Calculated properties

compound & space group & functional & Bader volume averaged over Mg sites [Å^3] & Bader volume averaged over Ti sites [Å^3] & Bader volume averaged over Pt sites [Å^3] \\
\hline
Pt2TiMg3 & #227 & r2SCAN & 7.4 & 9.9 & 37.4 \\